Simulation summary

Crystal, Space group, System, Theory, Remark, Result
AuBr2⁺ (rearranged) + Br + 2e⁻ channel in the electron ionization of gas-phase AuBr3, -, -, B2GP-PLYP-D3(BJ)//ωB97X-D3(BJ), not checked against measurements; a ground state's spin is unsure, thermochemical onset at 0 K 11.21 eV
"gaseous tris(N,N'-diisopropylformamidinato)yttrium (Y(iPr-fmd)3)", -, "C atom (bonded to H, 2 N and Y; one of 3 alike), isolated molecule", HSE06 ΔSCF on r²SCAN+rVV10 geometries, "its lab check passed, but lacked some of these elements", "C 1s core ionization energy (vacuum-level reference, calibrated using one measured peak) 291.63 eV; XPS chemical shift of C 1s vs. C bonded to 4 H in CH4(g) 0.79 eV"
MgO, Fm-3m, "N on O's site, neutral, 1 unpaired electron, 1e20 defects/cm³", HSE06 (partly with r²SCAN force constants) + T-matrix and Boltzmann transport, the same calculation in r2SCAN missed its lab check; leaves out scattering by the defect's spin or reorientation; the change in the bonds probably reaches beyond the atoms calculated, lattice thermal conductivity κ_L at 300 K for a boundary mean free path of 20 nm 18.0 W/mK; lattice thermal conductivity κ_L at 300 K for a boundary mean free path of 100 nm 28.3 W/mK; lattice thermal conductivity κ_L at 300 K for a boundary mean free path of 1000 nm 37.6 W/mK
hexagonal GaN, -, "B at the Ga position (B_Ga), spin-1/2 defect with charge +1 in a roughly C_3v configuration", PBEsol on HSE06 geometries, -, total net spin on boron atoms 0.00 electrons; total net spin on gallium atoms 0.00 electrons; total net spin on nitrogen atoms 1.00 electrons
bare Mo(110), -, "inhibitor layer of imidazole (bound by imidazole → C3H3N2* + ½ H2), 1.54 nm² cell, 0.7 molecules per nm²", r²SCAN+rVV10, -, "mean C–Mo bond distance between adsorbate and surface 2.34 Å; mean N–Mo bond distance between adsorbate and surface 2.35 Å; average total Bader charge of the largest chemisorbed fragment of a molecule -0.78 e; inhibitor-induced change in the dipole moment of the cell, relative to the uninhibited surface, positive if its positive end points away from the surface 0.70 e Å"
bixbyite In2O3, Ia-3, "Fe on In's site, on the 8a site with 6 O neighbours at a mean 2.18 Å", r2SCAN, this charge state isn't settled, nearest-neighbor Fe-O distance (charge state +2) 1.91 Å; off-center displacement of Fe (charge state +2) 0.00 Å; nearest-neighbor Fe-O distance (charge state +1) 1.89 Å; off-center displacement of Fe (charge state +1) 0.00 Å; nearest-neighbor Fe-O distance (charge state 0) 2.07 Å; off-center displacement of Fe (charge state 0) 0.00 Å
low-density amorphous InGaZnO4 (5.24 g/cm³), -, "In atom (with a share of the trapped electrons; neighbours O at 2.13, 2.19, 2.21 and 2.29 Å; nearest metal In at 2.81 Å; 1.84 Å from the defect) at an O vacancy (charge 0; the missing O was bonded to 2 In and 1 Ga; nearest metals In at 1.7 Å, In at 1.8 Å, Ga at 2.2 Å, Ga at 2.9 Å and In at 3.4 Å)", r²SCAN ΔSCF, not checked against measurements; a learned potential made the glass, In 3d BE shift vs. mean In BE of the defect-free film -0.54 eV
bare Ir(111) surface, -, "surface Ir atom (bonded to H and 9 Ir, and to Si of the adsorbate; 0.2 Å above the adsorbate-free surface's top heavy atom; one of 3 alike) beside reacted SiH4 (split into SiH (on Ir) and 3 × H (on Ir)), θ = 0.98 nm⁻²", r²SCAN+rVV10, other products may be lower, iridium–hydrogen bond length 1.60 Å; lower end of the Ir–Ir bond-length range 2.66 Å; maximum Ir–Ir bond length 2.87 Å; surface–adsorbate Ir–Si bond length 2.32 Å
"GaAs(110), with one OH on each top Ga and one H on each top As", -, "etch step *Ga + *AsH2 + HCl(g) → *Ga-Cl + AsH3(g) (HCl turning AsH2 into AsH3; once the site has reacted with 1 HCl), A = 1.35 nm² per surface cell", rev-vdW-DF2//r²SCAN+rVV10, "not checked against measurements; a surface atom is also pulled from its site; the surface is metastable, as it has a lower form", "overall reaction energy, separated reactants to separated products -0.08 eV; energy of reaction from the isolated reactants to the adsorbed products, without desorption 0.00 eV"
Cu, Fm-3m, "step along [1-12] on the (110) surface, unreconstructed, one layer high, from the vicinal (11 9 -1) surface with terraces 10.3 Å wide, for the Cu atom with 6 neighbours within 3.03 Å", PBEsol, -, displacement Δz from the ideal bulk site along the outward normal of the vicinal surface -0.16 Å; average bond length change relative to bulk -2.9 %; centre of the occupied d band (ε_d − E_F) -2.31 eV
"MFM capacitor at 0 V (ferroelectric: Pca21 Hf0.5Zr0.5O2 (111), both electrodes: Ir (111))", -, "idealized single-domain stack with sharp interfaces, ordered alloy film of 8 cation planes, its in-plane lattice imposed on cubic close-packed Ir, polarization taken as the change from cubic fluorite", r²SCAN+rVV10, not checked against measurements, minimum in-plane principal strain applied to the electrode to match the film (positive for tension) -0.8 %; major principal strain imposed on the electrode to fit the film (positive in tension) 1.8 %
cubic AlP, -, Ta at the Al position (Ta_Al), DD-RSH-CAM, "spin-orbit coupling matters here, and is left out; less sure for a partly filled d or f shell", (+2/+1) charge transition level above the VBM 0.77 eV; (+2/+1) charge transition level below the CBM 1.72 eV; (+1/0) charge transition level above the VBM 1.39 eV; (+1/0) charge transition level below the CBM 1.10 eV
a-In–Ga–Zn–O with cation ratio In:Ga:Zn = 2:1:3, -, "In atom (with a share of the trapped electrons; neighbours O at 2.08, 2.17, 2.21 and 2.29 Å; nearest metal In at 2.82 Å; 2.67 Å from the defect) at interstitial H (charge -1; as a hydroxyl; nearest metals Zn at 2.4 Å, Ga at 2.5 Å, In at 2.7 Å, In at 2.7 Å and In at 2.7 Å)", LAK on r²SCAN geometries, "such values missed their lab check, which had only other elements; a learned potential made the glass; metals trap two of the electrons, and in HSE06 such forms are almost never as stable as charge +1; includes a lasting rearrangement of the glass", ¹¹⁵In quadrupole coupling C_Q (eQV_zz/h) -241 MHz; EFG asymmetry parameter η 0.79
"hydroxylated monoclinic HfO2(-111), with 2.3 terminal OH and 2.3 bridging OH per nm²", -, "surface Hf atom (bonded to 6 O, and to O of the adsorbate; 1.6 Å below the adsorbate-free surface's top heavy atom; one of 2 alike) beside intact adsorbed SiPh(OMe)3, coverage 0.76 per nm²", r²SCAN ΔSCF on r²SCAN+rVV10 geometries, "its lab check passed, but had no case like this; its calibration, in a metal, may not carry over; less sure for a transition metal in a compound", binding energy E_b of the hafnium 4f7/2 level with respect to the vacuum level of the surface without adsorbates (calibrated to one measured line) 21.46 eV
W, "Im-3m, #229", "step running along the [001] direction on the (110) facet, 13-fold coordinated W atom (neighbors within 3.28 Å) on the stepped (320) surface with 11.2 Å wide terraces and unreconstructed single-layer steps", PBEsol, -, displacement Δz from the ideal bulk site along the outward normal of the vicinal surface 0.01 Å; average bond length change relative to bulk -0.7 %; centre of the occupied d band (ε_d − E_F) -3.08 eV
gaseous Ta(NEtMe), -, name: (ethylmethylamido)tantalum, B2GP-PLYP-D3(BJ)//ωB97X-D3(BJ), not checked against measurements; spin-contaminated; a ground state's spin is unsure, adiabatic ionization energy (AIE) including structural rearrangement of the cation 6.39 eV
a shorted capacitor of polar (Pca21) Hf0.5Zr0.5O2 (001) between Ti-ended TiN(111) electrodes, -, "8 cation planes thick, ordered alloy, rock-salt TiN strained to fit the film, abrupt single-domain model, polarization counted from cubic fluorite, with 1/6 O removed for each outermost cation at its top interface, polarized toward the top interface", PBEsol on r²SCAN+rVV10 geometries, "not checked against measurements; a band edge is near the Fermi level in r2SCAN+rVV10, so carriers may spill into the film", E_z in the film (+z along the out-of-plane polarization) -2.4 MV/cm
Ti-alloyed polar Pca2₁ ZrO2 with Ti on 6.25% of cation sites, -, "(111) film, -3% biaxial strain, one Zr30Ti2O64 SQS, lowest-barrier unconstrained switching path found, 32 f.u.", LDA, not checked against measurements; the path passes a structure below both polar states, ferroelectric switching barrier 12.5 meV per formula unit
hydrogen-covered germanium (001) 2×1 surface, -, "reaction SiH2Cl2(g) + H* → SiHCl2* + H2(g) (exchange with a surface group; the two bonds swap partners) at a surface Ge atom, lateral cell area of 2.56 nm²", transition-state theory on ωB97M-V//r²SCAN+rVV10, not checked against measurements; a lower path may exist, "log10 of the rate in s⁻¹ per unoccupied site for gas-phase reactant at 1 Torr crossing the barrier at 300 °C -17.4; log10 of the rate in s⁻¹ per unoccupied site for gas-phase reactant at 1 Torr crossing the barrier at 400 °C -14.5; log10 of the rate in s⁻¹ per unoccupied site for gas-phase reactant at 1 Torr crossing the barrier at 500 °C -12.3; log10 of the surface reaction rate constant in s⁻¹, starting from the adsorbed state, at 300 °C -9.2; log10 of the surface reaction rate constant in s⁻¹, starting from the adsorbed state, at 400 °C -6.0; log10 of the surface reaction rate constant in s⁻¹, starting from the adsorbed state, at 500 °C -3.6"
Al-doped anatase TiO2 with 2 Al substituting for Ti and 1 oxygen vacancy per 8 formula units, -, "lowest arrangement found, (001) film at +2% biaxial strain, space group P-1, the ideal anatase cell's axes a ≤ b, single domain at 0 K and fixed strain", LDA, the same calculation in r2SCAN+rVV10 missed its lab check, "smallest principal static dielectric constant ε_s,min 14.3; second-largest principal static dielectric constant 19.9; maximum static dielectric eigenvalue ε_max 25.1"
the reaction 1/2 [RuCl2(CO)3]2(g) + HCHO(g) → Ru(s) + 4 CO(g) + 2 HCl(g), -, -, optB88-vdW//rev-vdW-DF2, "this method missed its lab check, putting depositions too far uphill", ΔE_elec of reaction 3.64 eV; reaction Gibbs energy at 200 °C with all gaseous species at partial pressures of 1 bar 0.18 eV; reaction Gibbs energy at 300 °C with all gaseous species at partial pressures of 1 bar -0.46 eV; reaction Gibbs energy at 400 °C with all gaseous species at partial pressures of 1 bar -1.09 eV
"wurtzite BeO, 180° domain wall, (31-40) wall plane", -, "IDB* wall with one kink per 3.5 unit cells, moving by kink propagation", r²SCAN+rVV10, not checked against measurements, "σ_DW 253.3 mJ/m²; ΔE‡ for a one-step displacement of the whole domain wall, per wall area 143.5 mJ/m²; electric field that suppresses the barrier to collective motion of the entire domain wall at 0 K 33 MV/cm; polarization difference across the domain wall 248.6 μC cm⁻²"
the product complex of the gas-phase ligand exchange Ir(acac)(CO)2 + AlCl3 → IrCl(CO)2 + Al(acac)Cl2, -, singlet; acac: acetylacetonate, ωB97M-V//ωB97X-D3(BJ), not checked against measurements, "H(298 K) − ΣH(free reactants, 298 K) -171.4 kJ/mol"
Si dangling bond with two C back-bonds and one N back-bond near the nitridated SiO2/4H-SiC(11-20) interface, -, "0.6 Å into the 4H-SiC from interface 1, total charge 0, reaction: Si-H → bare Si + H on a nearby anion", HISS, one path at one site in one model; the products have a lower arrangement; the same calculation in HSE06 missed its lab check, reverse activation energy 0.88 eV; energy change of the reaction (products minus reactants) 2.30 eV
gas-phase dissociation HfCl(OMe) → HfCl + OCH3, -, -, B2GP-PLYP-D3(BJ)//ωB97X-D3(BJ), not checked against measurements; the spin-orbit correction may lower a closed shell slightly too much; spin-contaminated, bond dissociation energy D_0 5.51 eV
a shorted capacitor of monoclinic (P21/c) HfO2 (001) between Mo(110) electrodes, -, "8 cation planes thick, clamped to the polar phase's lattice, twofold axis a along the polar phase's long axis, bcc Mo strained to fit the film, abrupt single-domain model", r²SCAN+rVV10, not checked against measurements, strength of the electric field in the film perpendicular to its plane 0.0 MV/cm
the gas-phase dissociative ionization e⁻ + ZrCl3(NEt2) → ZrCl3⁺ + NEt2 + 2 e⁻, -, -, PBE0-D3(BJ)//ωB97X-D3(BJ), not checked against measurements, thermochemical onset at 0 K 11.59 eV
one Al atom on free-standing monolayer 1T-PtSe2 with one Pt vacancy, -, -, r²SCAN+rVV10, "not checked against measurements; a trap on the path costs more to leave; from below, a trap on the path costs more to leave; leaving the opening costs more", "penetration barrier from above, relative to the landing site 0.25 eV; out-of-plane diffusion barrier across the sheet from the bottom side, from the landing site 2.22 eV"
amorphous In-Ga-Zn oxide (In:Ga:Zn = 1:1:4), -, "O atom (bonded to 1 In and 2 Zn at 1.86 to 1.97 Å), defect-free, quenched sample 1", r²SCAN with semicore states, such values missed their lab check; a learned potential made the glass, ¹⁷O QCC (C_Q) 4.42 MHz
surface-bound N2 on silicon-terminated NiSi2(111), -, -, optB88-vdW//rev-vdW-DF2, the same calculation in rev-vdW-DF2 missed its lab check on binding energies, harmonic Gibbs free energy of adsorption at 10 Pa and 200 °C 0.74 eV; harmonic Gibbs free energy of adsorption at 10 Pa and 300 °C 0.91 eV; harmonic Gibbs free energy of adsorption at 10 Pa and 400 °C 1.08 eV
reaction CuCl(CO)(g) + e⁻ → Cu(CO)⁺(g) + Cl⁻(g) + e⁻, -, -, PBE0-D3(BJ)//ωB97X-D3(BJ), not checked against measurements, thermochemical onset at 0 K 8.13 eV
gas-phase dissociation Rh(MeCp)(C2H4)2⁺ → Rh(MeCp)(C2H4)⁺ + C2H4, -, -, ωB97M-V//ωB97X-D3(BJ), not checked against measurements, D(0 K) 1.37 eV